With RPBE, we obtain for fluorine at the [1-10] tilt Σ11 (113) symmetric coincidence-site-lattice grain boundary in FCC Rh (one solute per 0.84 nm² of boundary area) (remark: the same calculation in r2SCAN missed its lab check) a solute segregation energy to the lowest-energy site from a substitutional site in bulk Rh (negative if bound) of -0.74 eV.